{"formula": "KAgO2", "sg": "#15", "xc": "vdW-DF2", "energy per atom referenced to the Pmmm structure [meV atom⁻¹]": 32.34}